First-principles data

Ga9NAs8 (P31m), +2.4% biaxial strain in (10-10), no Poisson relaxation by PET-MAD-S 1.6+D3(BJ) (machine-learned potential) (remark: without LO-TO splitting) -> highest zone-center phonon frequency 441 cm-1
intermetallic Y2PdAg (Fm-3m) by r2SCAN (remark: without LO-TO splitting) -> highest zone-center phonon frequency 163 cm-1
Ga2In2AlN5 (R-3m) by MACE-MPA-0 (machine-learned potential) (remark: without LO-TO splitting) -> highest zone-center phonon frequency 609 cm-1
MoSiB4 (Immm) by HSE06 (remark: without LO-TO splitting) -> highest zone-center phonon frequency 954 cm-1